Computed values

formula & symmetry & method & formation energy [eV per atom] \\
\hline
KPaNb2O8 & P-3m1 & DFT-r2SCAN & -3.01 \\
NaY2AgS4 & Imma & DFT-r2SCAN & -1.83 \\